Simulation summary

| Crystal | Space group | System | Method | Remark | Result |
|---|---|---|---|---|---|
| Zr5MnAs3 (zirconium manganese arsenide) | P6_3/mcm | - | r2SCAN + SOC | - | μ_orb of Mn (spins ∥ a) 0.014 μ_B |
| TaNiTe5 (tantalum nickel telluride) | Cmcm | CB electrons | r2SCAN + SOC | The undoped crystal's own electrons and holes change the coefficient by 10 μV/K or more up to 10²⁰ per cm³ at 300 K, up to 10²⁰ at 600 K and up to 10²¹ at 900 K, and the second set's often at heavier doping and lower temperature too. Those values hang on the overlap, and on giving electrons and holes the same relaxation time. r2SCAN can close a real gap. HSE06 gives these bands no gap | Seebeck coefficient α for a doping density of 1e+18/cm³ at 300 K -2 μV K⁻¹; Seebeck coefficient α for a doping density of 1e+19/cm³ at 300 K -2 μV K⁻¹; Seebeck coefficient α for a doping density of 1e+20/cm³ at 300 K -2 μV K⁻¹; Seebeck coefficient α for a doping density of 1e+21/cm³ at 300 K 0 μV K⁻¹ |
| Nb-Mn-Fe compound Nb3Mn2Fe | P4/mmm | - | r2SCAN + SOC | - | μ_orb of Fe (spins ∥ a) 0.034 μ_B |
| amorphous titanium-magnesium-copper-nitrogen (28 at.% Ti, 23 at.% Mg, 21 at.% Cu and 28 at.% N) | - | - | r2SCAN meta-GGA | a learned potential made the glass | ⟨CN⟩ 10.067; average nearest-neighbor bond length 2.628 Å |
| Sr2BiOsO6 (strontium bismuth osmium oxide) | C2/m | - | r2SCAN meta-GGA | - | magnitude of e²qQ/h at the Bi site 13.5 MHz; frequency of the uppermost Bi NQR line 2.16 MHz; Vzz at the Os nucleus -2.28 ×10²¹ V/m²; asymmetry parameter of the electric field gradient at Os 0.20; magnitude of e²qQ/h at the Os site 47.5 MHz; frequency of the uppermost Os NQR line 23.9 MHz |
| Fe-Ni-Ir compound Fe2NiIr6 | P4_2/mnm | - | r2SCAN + SOC | - | orbital magnetic moment of nickel with spins along c 0.009 μ_B; orbital moment μL of Ni with magnetisation parallel to [110] 0.017 μ_B |
| IrNb3S6 (iridium niobium sulfide) | P6_322 | 193Ir nuclear gamma resonance (NGR) spectrum | r2SCAN meta-GGA | - | Ir quadrupole splitting -0.76 mm/s; Vzz at the Ir nucleus -4.94 ×10²¹ V/m²; asymmetry parameter of the electric field gradient at Ir 0.00 |
| ZrSi2 (010)/orthorhombic BaTiO3 (100) interface | - | - | r2SCAN+rVV10 | - | interface dipole (ID) -0.21 eV |
| Nb-Mn-Ni compound Nb2Mn3Ni | R-3m | - | r2SCAN + SOC | - | Mn orbital moment for magnetization along [−0.38 −0.76 1] 0.007 μ_B; Mn orbital moment for magnetization along [0.50 1 0.10] 0.008 μ_B |
| Zr2IrZn6 | P-3m1 | - | r2SCAN meta-GGA | - | magnitude of e²qQ/h at the Ir site 65.4 MHz; frequency of the uppermost Ir NQR line 32.7 MHz |
| AsTe | P-3m1 | p-type conduction | r2SCAN + SOC | The undoped crystal's own electrons and holes change the coefficient by 10 μV/K or more up to 10¹⁹ per cm³ at 300 K, up to 10²⁰ at 600 K and up to 10²⁰ at 900 K, and the second set's often at heavier doping and lower temperature too. Those values, of which some even have their sign reversed, hang on the overlap, and on giving electrons and holes the same relaxation time. r2SCAN can close a real gap | Seebeck coefficient α for a doping density of 1e+18/cm³ at 900 K -39 μV K⁻¹; Seebeck coefficient α for a doping density of 1e+19/cm³ at 900 K -34 μV K⁻¹; Seebeck coefficient α for a doping density of 1e+20/cm³ at 900 K 7 μV K⁻¹; Seebeck coefficient α for a doping density of 1e+21/cm³ at 900 K 65 μV K⁻¹ |
| HfAuGe2 (hafnium gold germanide) | P4/nmm | - | r2SCAN meta-GGA | - | magnitude of e²qQ/h at the Au site 92.4 MHz; frequency of the uppermost Au NQR line 46.2 MHz |
| Ni-Pd-Ag compound NiPd2Ag | P4/mmm | - | r2SCAN + SOC | - | orbital magnetic moment of palladium with spins along c 0.028 μ_B; μ_orb of Pd (spins ∥ a) 0.028 μ_B |
| MnAg4Au4 | I4/mmm | - | r2SCAN + SOC | - | magnetic anisotropy constant K 0.27 MJ/m³; E_MCA 0.27 meV per magnetic atom |
| Cs2AuHCl6 | I4/mmm | - | r2SCAN+rVV10 | - | magnitude of e²qQ/h at the Au site 19.6 MHz; frequency of the uppermost Au NQR line 9.79 MHz |
| Y5Mg4Cu | P4/mmm | - | r2SCAN meta-GGA | - | Curie–Weiss temperature 44 K |